Simulation summary

## La<sub>4</sub>Te<sub>3</sub>S<sub>4</sub> (space group C2/m), holes
r2SCAN + spin-orbit coupling results
Seebeck coefficient at 600 K (doping 1e+18 per cm³): 712 μV/K
Seebeck coefficient at 600 K (doping 1e+19 per cm³): 514 μV/K
Seebeck coefficient at 600 K (doping 1e+20 per cm³): 315 μV/K
Seebeck coefficient at 600 K (doping 1e+21 per cm³): 115 μV/K

## RbBa2BiO5 (space group Immm), at 300 K
r²SCAN results
lattice thermal conductivity: 1.8 W/(m K)
isotopically pure lattice thermal conductivity: 1.8 W/(m K)
lattice thermal conductivity in 100 nm grains: 1.5 W/(m K)
lattice thermal diffusivity: 0.95 mm²/s
isochoric heat capacity: 1.91 MJ/(m³ K)
heat capacity weighted anharmonic linewidth percent of frequency: 6.9

## Sc<sub>3</sub>Zr<sub>5</sub>N<sub>8</sub> (space group R-3m)
r²SCAN results
formation energy: -2.06 eV per atom

## Mn<sub>4</sub>Nb<sub>2</sub>O<sub>9</sub> (space group P-3c1), temperature: 600 K
r2SCAN+U results
lattice thermal conductivity: 2.3 W/(m K)
isotopically pure lattice thermal conductivity: 2.3 W/(m K)
lattice thermal conductivity in 100 nm grains: 2.1 W/(m K)
lattice thermal diffusivity: 0.71 mm²/s
isochoric heat capacity: 3.32 MJ/(m³ K)
heat capacity weighted anharmonic linewidth percent of frequency: 7.6